clean Si(001)-2×1, band of the bend of SiH bonded to three Si (2 modes per cell) at the reacting site after the step BH3(g) → BH2* + H* (at neighbouring atoms of two dimers in one row (bare Si and bare Ge)), 2.4 nm² cell by r2SCAN+rVV10 (remark: not checked against measurements; this method's intensities are noisy on Si and Ge, and weak ones by twofold or more; the product may have lower forms) -> IR intensity per cell with the field normal to the surface 0.0 km/mol
a-SiO2 with 4.1 surface OH sites per nm², band of the bend of OH bonded to Si (mixed with the Si-O stretch of OH bonded to Si; motion of the slab's own bonds; one mode per cell) at the reacting site after the step O-H* + Si2Cl6 → O-Si(SiCl3)Cl2* + HCl (SiCl3 = trichlorosilyl), A_cell = 1.5 nm² by rev-vdW-DF2 (remark: not checked against measurements; one small patch, and a learned potential made the glass; the product may have lower forms) -> IR intensity per cell with the field normal to the surface 46 km/mol